Computed values

When an O atom (neighbours Ga at 1.83 Å (which has 5 O), Zn at 1.96 Å (4 O), Zn at 2.03 Å (4 O), Zn at 2.23 Å (4 O)) in low-density a-InGaZnO₄ model with ρ = 5.53 g·cm⁻³ (quenched sample no. 5, free of defects, convolved with a 1 eV broadening function, energies calibrated on the observed peak of ZnO) is calculated with r2SCAN with half a core hole (remark: not checked against measurements; a learned potential made the glass), the σ_peak of the O K-edge absorption (single peak) is 1.55 Mb. When an O atom (neighbours In at 2.07 Å (which has 5 O), In at 2.07 Å (6 O), In at 2.26 Å (6 O), In at 2.48 Å (6 O); 2.74 Å from the defect) at an O vacancy (charge +2; the missing O was bonded to 1 In and 2 Zn; nearest metals In at 2.2 Å, Zn at 2.3 Å, Zn at 2.5 Å, In at 3.2 Å and In at 3.7 Å) in amorphous oxide of In and Zn in the atomic ratio 5:1 (1 eV smearing, energy calibration from the experimental ZnO peak position) is calculated with r2SCAN with a full core hole (remark: not checked against measurements; a learned potential made the glass), the absolute height of the 1st of 3 peaks in the oxygen K-edge absorption spectrum is 0.92 Mb, the O K-edge XANES peak height (absolute cross section, 2nd of 3 peaks) is 0.88 Mb and the O K-edge absorption cross section at the 3rd of 3 peaks is 0.37 Mb. We ran r2SCAN with half a core hole on an O atom (of a hydroxyl; neighbours Ga at 1.89 Å (which has 5 O), Ga at 1.90 Å (5 O); H at 1.004 Å; 1.0 Å from the defect) at interstitial H (charge +1; as a hydroxyl; nearest metals Zn at 2.4 Å, Ga at 2.6 Å, Ga at 2.6 Å, Zn at 2.8 Å and Zn at 2.8 Å) in amorphous Ga-Zn oxide (Ga:Zn = 5:1) (1 eV broadening, energy scale calibrated to ZnO's measured peak) (remark: not checked against measurements; a learned potential made the glass) and found that its absolute height of the 1st of 3 peaks in the oxygen K-edge absorption spectrum is 0.79 Mb, its O K-edge XANES peak height (absolute cross section, 2nd of 3 peaks) is 1.36 Mb and its O K-edge absorption cross section at the 3rd of 3 peaks is 1.17 Mb. We ran r2SCAN with half a core hole on an O atom (neighbours Ga at 1.83 Å (which has 4 O), Zn at 1.92 Å (4 O), Zn at 2.01 Å (4 O)) in amorphous oxide of Ga and Zn in the atomic ratio 1:5 (quenched sample no. 5, free of defects, convolved with a 1 eV broadening function, energies calibrated on the observed peak of ZnO) (remark: not checked against measurements; a learned potential made the glass) and found that its absolute height of the 1st of 2 peaks in the oxygen K-edge absorption spectrum is 1.48 Mb and its O K-edge XANES peak height (absolute cross section, 2nd of 2 peaks) is 0.60 Mb. When an O atom (neighbours Zn at 1.93 Å (which has 4 O), In at 2.07 Å (6 O), In at 2.12 Å (6 O)) in amorphous oxide of In and Zn in the atomic ratio 1:3 (quenched sample no. 5, free of defects, convolved with a 1 eV broadening function, energies calibrated on the observed peak of ZnO) is calculated with r2SCAN with a full core hole (remark: not checked against measurements; a learned potential made the glass), the absolute height of the 1st of 5 peaks in the oxygen K-edge absorption spectrum is 0.97 Mb, the O K-edge XANES peak height (absolute cross section, 2nd of 5 peaks) is 0.73 Mb, the O K-edge absorption cross section at the 3rd of 5 peaks is 0.58 Mb, the photoabsorption cross-section σ at O K-edge peak 4 of 5 is 0.43 Mb and the photoabsorption cross-section σ at O K-edge peak 5 of 5 is 0.37 Mb. We ran r2SCAN with a full core hole on an O atom (neighbours Ga at 1.87 Å (which has 5 O), Ga at 1.88 Å (4 O), Ga at 1.96 Å (4 O); 2.87 Å from the defect) at an O vacancy (charge +2; the missing O was bonded to 2 In and 2 Ga; nearest metals Ga at 2.0 Å, In at 2.4 Å, In at 3.0 Å, Ga at 3.1 Å and In at 3.3 Å) in amorphous In-Ga oxide (In:Ga = 1:5) (1 eV broadening, energy scale calibrated to ZnO's measured peak) (remark: not checked against measurements; a learned potential made the glass; includes a lasting rearrangement of the glass) and found that its absolute height of the 1st of 3 peaks in the oxygen K-edge absorption spectrum is 0.94 Mb, its O K-edge XANES peak height (absolute cross section, 2nd of 3 peaks) is 0.90 Mb and its O K-edge absorption cross section at the 3rd of 3 peaks is 1.10 Mb. We ran r2SCAN with a full core hole on an O atom (neighbours Ga at 1.88 Å (which has 4 O), Ga at 2.01 Å (5 O), In at 2.13 Å (5 O), In at 2.45 Å (5 O); 3.39 Å from the defect) at an O vacancy (charge 0; the missing O was bonded to 1 In, 1 Ga and 2 Zn; nearest metals In at 1.7 Å, Zn at 1.9 Å, Zn at 2.2 Å, Ga at 2.6 Å and In at 3.6 Å) in amorphous mixed oxide of indium, gallium and zinc in the atomic proportions 3:2:1 (1 eV smearing, energy calibration from the experimental ZnO peak position) (remark: not checked against measurements; a learned potential made the glass; includes a lasting rearrangement of the glass) and found that its absolute height of the 1st of 3 peaks in the oxygen K-edge absorption spectrum is 1.25 Mb, its O K-edge XANES peak height (absolute cross section, 2nd of 3 peaks) is 0.99 Mb and its O K-edge absorption cross section at the 3rd of 3 peaks is 0.37 Mb. When an O atom (neighbours Zn at 1.93 Å (which has 4 O), Zn at 1.97 Å (4 O), In at 2.11 Å (6 O), Zn at 2.11 Å (4 O)) in amorphous In-Zn oxide (In:Zn = 1:1) (defect-free, quenched sample 5, 1 eV broadening, energy scale calibrated to ZnO's measured peak) is calculated with r2SCAN with a full core hole (remark: not checked against measurements; a learned potential made the glass), the σ_peak of the O K-edge absorption (single peak) is 1.05 Mb. We ran r2SCAN with half a core hole on an O atom (neighbours Ga at 1.87 Å (which has 4 O), Ga at 1.89 Å (5 O), Ga at 2.14 Å (6 O)) in amorphous mixed oxide of indium, gallium and zinc in the atomic proportions 1:4:1 (quenched sample no. 6, free of defects, convolved with a 1 eV broadening function, energies calibrated on the observed peak of ZnO) (remark: not checked against measurements; a learned potential made the glass) and found that its absolute height of the 1st of 4 peaks in the oxygen K-edge absorption spectrum is 1.13 Mb, its O K-edge XANES peak height (absolute cross section, 2nd of 4 peaks) is 0.80 Mb, its O K-edge absorption cross section at the 3rd of 4 peaks is 0.86 Mb and its photoabsorption cross-section σ at O K-edge peak 4 of 4 is 0.46 Mb. We ran r2SCAN with half a core hole on an O atom (neighbours Ga at 1.86 Å (which has 4 O), Ga at 1.90 Å (5 O), In at 2.10 Å (6 O)) in amorphous oxide of In and Ga in the atomic ratio 1:1 (quenched sample no. 7, free of defects, convolved with a 1 eV broadening function, energies calibrated on the observed peak of ZnO) (remark: not checked against measurements; a learned potential made the glass) and found that its absolute height of the 1st of 2 peaks in the oxygen K-edge absorption spectrum is 0.92 Mb and its O K-edge XANES peak height (absolute cross section, 2nd of 2 peaks) is 1.34 Mb. We ran r2SCAN with a full core hole on an O atom (neighbours Ga at 1.86 Å (which has 4 O), Ga at 1.91 Å (4 O), Ga at 1.93 Å (4 O)) in amorphous mixed oxide of indium, gallium and zinc in the atomic proportions 1:3:2 (quenched sample no. 5, free of defects, convolved with a 1 eV broadening function, energies calibrated on the observed peak of ZnO) (remark: not checked against measurements; a learned potential made the glass) and found that its absolute height of the 1st of 3 peaks in the oxygen K-edge absorption spectrum is 1.26 Mb, its O K-edge XANES peak height (absolute cross section, 2nd of 3 peaks) is 1.11 Mb and its O K-edge absorption cross section at the 3rd of 3 peaks is 0.37 Mb. When an O atom (neighbours In at 2.10 Å (which has 5 O), In at 2.20 Å (5 O), In at 2.22 Å (6 O), In at 2.23 Å (6 O)) in In₂O₃ with an amorphous structure (quenched sample no. 7, free of defects, convolved with a 1 eV broadening function, energies calibrated on the observed peak of ZnO) is calculated with r2SCAN with half a core hole (remark: not checked against measurements; a learned potential made the glass), the absolute height of the 1st of 3 peaks in the oxygen K-edge absorption spectrum is 0.84 Mb, the O K-edge XANES peak height (absolute cross section, 2nd of 3 peaks) is 1.25 Mb and the O K-edge absorption cross section at the 3rd of 3 peaks is 0.63 Mb.